transition-state theory on rev-vdW-DF2//r2SCAN+rVV10 run on bare ruthenium(0001), reaction [C2H5O]* + Hf(NEtMe)4 → NEtMe* + [C2H5O]Hf(NEtMe)3 (Hf(NEtMe)4 = tetrakis(ethylmethylamido)hafnium) at a full inhibitor layer of ethanol (bound by EtOH → C2H5O* + ½ H2; 5.7 per nm²), 1.57 nm² cell, gas at 10 Pa (remark: not checked against measurements; an unconfirmed saddle; with estimated vibrations) finished: log k (base 10, k in s⁻¹) for the surface reaction from the adsorbed state at 250 °C = -12.1
transition-state theory on ωB97M-V//r2SCAN+rVV10 run on amorphous SiO2 surface bearing 4.1 OH groups per nm², reaction O-H* + Ru(chd)(CO)3 → O-Ru(CO)3(chd·H)* (Ru(chd)(CO)3 = tricarbonyl(1,3-cyclohexadiene)ruthenium) at a full inhibitor layer of acetic acid (bound by AcOH + OH* → C2H3O2* + H2O; 3.4 per nm²), less one molecule per cell,, 1.45 nm² cell, gas at 10 Pa (remark: not checked against measurements; an unconfirmed saddle; one patch of a glass that a learned potential made; the slab has a lower form; with estimated vibrations) finished: log k (base 10, k in s⁻¹) for the surface reaction from the adsorbed state at 250 °C = -1.2